DFT results

Formula, Case, Theory, Remark, Minimum Mo–Mo distance within the cluster [angstrom], Nearest-neighbor distance to a surface O atom [angstrom], net Bader charge of the cluster [e], sum of the Hirshfeld spin moments of the cluster atoms [μB], Cluster adhesion energy referenced to the unrelaxed gas-phase cluster in its supported shape (positive means bound) [eV]
cluster of 3 Mo atoms on the bare monoclinic WO3(001) surface, lowest in energy among the heaped or upright isomers, r2SCAN+rVV10, may include a change of the surface itself; an atom lies within the surface, 2.27, 2.03, 3.43, 0.3, 8.73